| crystal | symmetry | method | magnetic moment [μB/atom] |
|---|---|---|---|
| NaOsO₃ | P-1 | DFT (r2SCAN) | 0.00 |
| CrVO₂F₄ | P1 | r2SCAN+rVV10 | 0.00 |
| Be₂HBO₃F₂ | P2 | hybrid DFT (HSE06) | 0.00 |
| La₂PBr₂ | P-3m1 | r2SCAN+rVV10 | 0.00 |
| cubic Laves phase HfMo₂ | - | DFT (r2SCAN) | 0.00 |
| HfP₂S₆ | Fdd2 | r2SCAN+rVV10 | 0.00 |
| GdSbO₄ | I4₁/a | DFT (r2SCAN) | 0.00 |
| NaBaVO4 | P1 | r2SCAN+U | 0.00 |